Calculated properties

- OsAl in Pm3̄m, nitrogen trapped by the aluminum vacancy, N with 2 Al and 3 Os neighbors, one Os leaving its site to form the antisite Os_Al, incl. vacancy formation, μ_N from N₂(g), μ_Al from pure Al: PBEsol on rescaled r2SCAN geometries (remark: not checked against measurements) energy of solution ΔE_sol (ZPE not included) 3.26 eV, ZPE-corrected solution energy (ZPE from r2SCAN) 3.30 eV
- Ru in P6₃/mmc, F at an interstitial site, F absorbed from F₂ gas into its preferred site, coordinated to 4 Ru: r²SCAN (remark: not checked against measurements) energy of solution ΔE_sol (ZPE not included) 3.12 eV, heat of solution with zero-point correction 3.19 eV
- a-SiO₂ (low density) containing one interstitial Cu atom, charge state +1, EF at midgap, averaged over the lowest-energy site of each cell: PBEsol on r2SCAN geometries (remark: not checked against measurements; the glass is a bond-switching model) formation energy with μ_Cu = E(bulk Cu) 2.27 eV, solution energy relative to a free Cu atom -1.81 eV
- organosilicate glass (SiCOH) with one methyl group to each Si (modelled as Si22C22O33H66), one CO molecule, at one cell's lowest site, centred 2.7 Å from the nearest atom of the undisturbed glass, closest contact O to H 2.52 Å: r2SCAN+rVV10 (remark: not checked against measurements; the glass is a bond-switching model) E_sol (vs. free gas, < 0 if bound) -0.26 eV, ZPE term in the dissolution energy 0.03 eV